Within r2SCAN, an In atom (bonded to 6 O; to 5 O without the defect; 3.02 Å from the defect) at interstitial H (charge -1; as a hydroxyl; nearest metals Zn at 2.5 Å, In at 2.7 Å, Ga at 2.9 Å, In at 3.0 Å and In at 3.0 Å) in amorphous InGaZnO4 quenched at 270 K/ps (remark: not checked against measurements; a learned potential made the glass; it may ionize in a larger cell; metals trap two of the electrons, and in HSE06 such forms are almost never as stable as charge +1; without the cell's charged background, about 0.2 eV higher per unit of positive charge; with the core hole its sign may differ) is found to have an initial-state contribution to the In 1s binding energy shift from the average over In atoms in the defect-free film of -0.16 eV and an initial-state ΔBE(In 1s) vs. the same atom without the defect of -0.22 eV.